Computed values

compound  space group  functional  remark  enthalpy of mixing ΔH_mix from the Fm3̄m end members LaSb and LaAs [meV per atom]
ordered LaSb₀.₇₅As₀.₂₅  No. 221  SCAN  doubtful: it includes the strain energy of another functional's geometry  33.31